DFT results

K2CdTiO4 [I-4]
functional: r²SCAN+D3(BJ)-ATM
remark: doubtful
hole mass (harmonic mean over directions): 6.311 m_e

Cs2KYBr6 [Fm-3m], +3.6% biaxial strain in the (001) plane
functional: B3PW91
calculated band gap: 5.76 eV

Pb6S5Se [C2/m], +0.8% uniaxial deformation along [100]
functional: SevenNet-l3i5 (machine-learned potential)
volume: 27.7 Å³ per atom

Ru6Al5P [Immm]
functional: HSEsol
volume: 12.6 Å³ per atom

ZrMn2 [Fd-3m]
functional: MS2
net magnetic moment: 0.53 μB per atom

MnFe2Sn [P4/mmm]
functional: DFT-LDA
calculated band gap: 0.00 eV

Sc3InAl2N6 [Amm2], [010] axis strained by +2.4%, remaining dimensions unchanged
functional: DFT (PBEsol)
energy relative to the unstrained cell: 5.792 meV/atom
uniaxial stress, positive in tension: 7.603 GPa

ZnCdSe2 [R3m]
functional: PET-OMat-S+D3(BJ) (machine-learned potential)
elastic constant C44: 16.76 GPa
Poisson's ratio (Hill average): 0.342
longitudinal speed of sound in a polycrystal: 3.843 km/s
transverse speed of sound in a polycrystal: 1.882 km/s
elastic Debye temperature: 213.5 K